Computed values

crystal & space group & case & method & remark & work function [eV] \\
\hline
TaNb$_4$Se$_2$S$_2$(001) & C2/m & 13.9 Å thick & HSE06 hybrid DFT & - & 4.2 \\
LaIrGe$_2$Si(100) & I4mm & 4.4 Å thick & r2SCAN+SOC & - & 4.2 \\
Mg2Ni4C & I41/amd & (001) surface, 11.2 Å film & r2SCAN meta-GGA & - & 4.0 \\
LaAgInGa(110) & F-43m & 7.5 Å thick & WC & doubtful & 3.5 \\